Simulation summary

1. bixbyite In2O3 (Ia-3), Mg on In's site, charge +1, spin 1, on the In site with 6 O at a mean 2.19 Å, about C1 symmetry, nucleus: In with 6 O at 2.13 to 2.20 Å, 2.2 Å from the atom with the most spin: DD-PBE0 on HSE06 geometries (remark: a lower, rearranged state exists; the isotropic part lacks core polarization) A_iso(¹¹⁵In) -59.2 MHz, ¹¹⁵In dipolar hyperfine coupling T (A∥ = A_iso + 2T) -1.48 MHz
2. InGaZnO4 (P2/m, #10), Vac_In–Ga_Zn, Ga and Zn ordered in rows, charge -1, spin 1/2, on the In site with 6 O at a mean 2.19 Å, about Cs symmetry, nucleus: In with 6 O at 2.10 to 2.27 Å, 2.22 Å from the atom with the most spin, mean of 2 alike: DD-PBE0 on HSE06 geometries (remark: the isotropic part lacks core polarization) A_iso(¹¹⁵In) -77.1 MHz, ¹¹⁵In dipolar hyperfine coupling T (A∥ = A_iso + 2T) -2.11 MHz